Calculated properties

Calculations on Rb3TlPu2O9 [P-3m1] with r2SCAN+U yield a ⟨V_Bader⟩(Rb) of 23.9 Å³, a ⟨V_Bader⟩(Tl) of 22.7 Å³, a ⟨V_Bader⟩(Pu) of 13.5 Å³ and a ⟨V_Bader⟩(O) of 15.0 Å³.

Calculations on AgPb(BF4)F2 [P1] with r2SCAN+rVV10 yield a VB1–VB2 splitting of 0.58 eV.

With r2SCAN+U, we obtain for Sr2NiNbO6 [I4/m] an unscreened Drude plasma frequency ħω_p of 1.70 eV, a minimum Drude plasma frequency over polarization directions of 1.57 eV, a lowest bulk plasmon energy of 6.59 eV, an αs (opaque sample) of 82 %, a luminous transmittance of a 10 nm thick film of 85 % and a spectral width of the hyperbolic regime of 0.00 eV.

Calculations on KTl5Br6 [C2/m] with r2SCAN+rVV10 yield a dNN(K–Br) of 3.24 Å and a dNN(Tl–Br) of 3.29 Å.

With r2SCAN+rVV10, we obtain for HgAs2S4 [C2/m] a dNN(As–S) of 2.26 Å and a dNN(Hg–S) of 2.36 Å.

With r2SCAN, we obtain for La2Co3Ni [R-3m] a ħω_p of 2.47 eV, an rms band velocity at the Fermi level of 2.73 ×10⁵ m/s, an electrical resistivity times electron MFP of 23.4 ×10⁻¹⁶ Ω m², a minimum plasma energy ħω_p of 2.37 eV, a maximum plasma frequency of 2.67 eV and a resistivity–mean free path product along the best axis of 19.7 ×10⁻¹⁶ Ω m².

With r2SCAN+U, we obtain for Cr4O3F9 [P1] a ⟨V_Bader⟩(Cr) of 7.0 Å³, a ⟨V_Bader⟩(O) of 13.2 Å³ and a ⟨V_Bader⟩(F) of 12.6 Å³.

With r2SCAN, we obtain for Lu3Ru [Pnma] a ⟨V_Bader⟩(Lu) of 20.8 Å³ and a ⟨V_Bader⟩(Ru) of 34.6 Å³.

With r2SCAN, we obtain for Sr8GaAl2 [C2/m] a modulus of rigidity of 13.7 GPa, a Young modulus of 33.3 GPa, a transverse contraction ratio of 0.22, a D_calc of 3.15 g/cm³, an incompressibility K of 19.3 GPa and a universal anisotropy index A^U of 0.67.

Calculations on La4BiTe3 [I4/mmm] with r2SCAN+rVV10 yield a La 5d orbital occupancy per atom of 2.1, a La 4f orbital occupancy per atom of 0.2, a normalized first moment of the occupied La 4f projected density of states about EF of -1.93 eV, a Bi 6s orbital occupancy per atom of 1.5, a normalized first moment of the occupied Bi 6s projected density of states about EF of -11.02 eV and a Bi 6p orbital occupancy per atom of 3.7.

Calculations on SrRhZn2 [Cmcm] with r2SCAN yield a reflectivity at 450 nm of 56 %, a reflectivity at 550 nm of 60 %, a reflectivity at 633 nm of 59 % and a reflectivity at 650 nm of 59 %.

With r2SCAN, we obtain for Nb4Co2In5 [P2/m] an average Bader charge of Nb of 0.75 e, an average Bader charge of Co of -0.83 e and an average Bader charge of In of -0.27 e.

With r2SCAN, we obtain for YNb2Ge2 [I4/mmm] an electric field gradient (EFG) Vzz at germanium nuclei of 5.96 ×10²¹ V/m², a ηQ(Ge) of 0.00, an absolute value of the nuclear quadrupole coupling constant of germanium of 28.3 MHz and a highest NQR transition frequency for Ge of 4.71 MHz.

Calculations on ordered BaPd3Sb0.5As0.5 [R-3m] with r2SCAN yield an average Bader charge of Ba of 1.36 e, an average Bader charge of Pd of -0.45 e, an average Bader charge of Sb of 0.11 e and an average Bader charge of As of -0.13 e.

Calculations on PmTbS3 [Pnma] with r2SCAN yield a me*[010] of 0.38 m₀, a conduction-band effective mass along c of 0.39 m₀ and an effective electron mass in the a direction of 0.43 m₀.

With r2SCAN, we obtain for Ta2PtC [R-3m] a bulk resistivity times mean free path along the axis where the product is largest of 25.3 ×10⁻¹⁶ Ω m².